Calculated properties

crystal & space group & case & theory & greatest NMR chemical shielding span of phosphorus-31 [ppm] \\
\hline
tetragonal Be$_5$Li$_2$P$_4$ & P-42m, No. 111 & element: P & an NMR calculation (GIPAW in r2SCAN-L) & 102 \\
tetragonal BeNaP & P4/nmm, No. 129 & element: P & an NMR calculation (GIPAW in r2SCAN-L) & 150 \\
Be2PH & R-3m & element: P & an NMR calculation (GIPAW in r2SCAN-L) & 353 \\